triclinic Ti2O(PO4)2 (P-1, No. 2), (101) face, terminated by O over O, P, 2 O, OP and 2 O, from the bulk band edges; HSE; electron affinity: 6.69 eV